A C substitutional on P (CP) (site 1 of 2) in Al₆P₅N [P31m] (1 out of 15) was studied in DFT (PBEsol), where its theoretical widest gap in the density of states around E_F equals 1.427 eV and its theoretical highest occupied to lowest unoccupied eigenvalue gap equals 0.000 eV.
Within DFT-LDA, neutral Ti on the P site (TiP) in RbTiPBr₂ [P6̄m2] (35-atom supercell, elemental reference states) (remark: doubtful: it includes the strain energy of another functional's geometry) is found to have a defect formation energy of 2.72 eV.
Within PET-OMat-S+D3(BJ) (machine-learned potential), ordered Mg₀.₂Zn₀.₈S₀.₂Se₀.₈ [R3m] is found to have an average volume per atom of 22.6 Å³ per atom.
AlB₂N₂P [Imm2] was studied in DFT (PBEsol), where its length of lattice vector a equals 2.558 Å, its b lattice parameter equals 4.218 Å, its cell length c equals 14.54 Å, its theoretical density equals 2.277 g/cm³, its mean nearest-neighbor separation equals 1.601 Å and its minimum distance between any two atoms equals 1.448 Å.
B₄PN₃ [P4̄3m] was studied in PET-OMAD-S (machine-learned potential), where its bulk modulus K equals 280 GPa.
the rock-salt ScN(001) surface (11.2 Å thick film) was studied in DFT (PBEsol), where its workfunction equals 3.59 eV.
Within HSE06 hybrid DFT, a 2D form of As₂S₃ [P2₁/c] (1-layer) is found to have a theoretical minimum direct band gap of 3.179 eV. As measured, bulk As2S3 (phase not stated) has a smallest direct gap of 2.9 eV (single crystal, optical absorption and reflectivity).
As substituting for Ge (site 6 of 6) in SiGe [P1] (1 in 24) was studied in DFT-LDA (remark: doubtful: it includes the strain energy of another functional's geometry), where its substitutional energy equals 0.44 eV.